compound, system, theory, remark, "k_ion (Maxwellian electrons, k_BT = 2 eV) [m³/s]", "k_ion (Maxwellian electrons, k_BT = 3 eV) [m³/s]", "k_ion (Maxwellian electrons, k_BT = 5 eV) [m³/s]", "k_ion (Maxwellian electrons, k_BT = 10 eV) [m³/s]"
gaseous CrBr4, name: chromium tetrabromide, binary-encounter-Bethe (BEB) theory on Hartree-Fock orbitals with an ωB97M-V threshold, not checked against measurements; its ionization threshold is unsure; Hartree-Fock's electronic state may differ from DFT's, 4.3e-16, 3.9e-15, 2.6e-14, 1.3e-13
gaseous GeMe3(tBu), name: (tert-butyl)trimethylgermane, binary-encounter-Bethe (BEB) theory on Hartree-Fock orbitals with an ωB97M-V threshold, not checked against measurements, 4.7e-16, 4e-15, 2.8e-14, 1.5e-13
gaseous SiH3(OAc), name: (acetato)silane, binary-encounter-Bethe (BEB) theory on Hartree-Fock orbitals with an ωB97M-V threshold, not checked against measurements, 1.1e-16, 1.2e-15, 9.6e-15, 6e-14
gaseous Si(iPr)4, name: tetraisopropylsilane, binary-encounter-Bethe (BEB) theory on Hartree-Fock orbitals with an ωB97M-V threshold, not checked against measurements, 8.6e-16, 6.7e-15, 4.5e-14, 2.4e-13
gaseous Mo(C6H6), name: (benzene)molybdenum, binary-encounter-Bethe (BEB) theory on Hartree-Fock orbitals with an ωB97M-V threshold, not checked against measurements; Hartree-Fock's electronic state may differ from DFT's, 4.2e-15, 1.7e-14, 6.2e-14, 2.1e-13
gaseous GeBrI3, name: bromotriiodogermane, binary-encounter-Bethe (BEB) theory on Hartree-Fock orbitals with an ωB97M-V threshold, not checked against measurements, 8.7e-16, 6.9e-15, 4.1e-14, 1.9e-13
gaseous Bi(SiH3)3, name: tris(silyl)bismuth, binary-encounter-Bethe (BEB) theory on Hartree-Fock orbitals with an ωB97M-V threshold, not checked against measurements, 9.7e-16, 6.6e-15, 3.6e-14, 1.6e-13
gaseous Ru(CO)4(SMe2), name: tetracarbonyl(dimethyl sulfide)ruthenium, binary-encounter-Bethe (BEB) theory on Hartree-Fock orbitals with an ωB97M-V threshold, not checked against measurements; Hartree-Fock's electronic state may differ from DFT's, 7.9e-16, 4.9e-15, 2.8e-14, 1.5e-13
gaseous B(NMe3), name: (trimethylamine)boron, binary-encounter-Bethe (BEB) theory on Hartree-Fock orbitals with an ωB97M-V threshold, not checked against measurements, 2.6e-15, 9.4e-15, 3.3e-14, 1.2e-13
gaseous Mo(NtBu)(NH2), name: amido(tert-butylimido)molybdenum, binary-encounter-Bethe (BEB) theory on Hartree-Fock orbitals with an ωB97M-V threshold, not checked against measurements; Hartree-Fock's electronic state may differ from DFT's, 8.6e-16, 5.3e-15, 3e-14, 1.4e-13
gaseous HfCl3(NEt2), name: trichloro(diethylamido)hafnium, binary-encounter-Bethe (BEB) theory on Hartree-Fock orbitals with an ωB97M-V threshold, not checked against measurements; Hartree-Fock's electronic state may differ from DFT's, 4.1e-16, 3.8e-15, 2.8e-14, 1.6e-13
gaseous BH2(NHMe), name: (methylamino)borane, binary-encounter-Bethe (BEB) theory on Hartree-Fock orbitals with an ωB97M-V threshold, not checked against measurements, 1.3e-16, 1.2e-15, 8.5e-15, 4.8e-14
gaseous SiMe2(OSiH3), name: dimethyl(siloxo)silicon, binary-encounter-Bethe (BEB) theory on Hartree-Fock orbitals with an ωB97M-V threshold, not checked against measurements, 5.9e-16, 3.5e-15, 2e-14, 1e-13
gaseous TaO(OH)3, name: trihydroxooxotantalum, binary-encounter-Bethe (BEB) theory on Hartree-Fock orbitals with an ωB97M-V threshold, not checked against measurements; Hartree-Fock's electronic state may differ from DFT's, 9.4e-17, 1.1e-15, 8.8e-15, 5.6e-14
gaseous AlH(NMe2)2, name: bis(dimethylamido)hydridoaluminium, binary-encounter-Bethe (BEB) theory on Hartree-Fock orbitals with an ωB97M-V threshold, not checked against measurements, 6.3e-16, 4.2e-15, 2.5e-14, 1.3e-13
gaseous MnMe(CO), name: carbonyl(methyl)manganese, binary-encounter-Bethe (BEB) theory on Hartree-Fock orbitals with an ωB97M-V threshold, not checked against measurements; Hartree-Fock's electronic state may differ from DFT's; a structure keeps a stray imaginary mode, 4.7e-16, 2.6e-15, 1.4e-14, 6.4e-14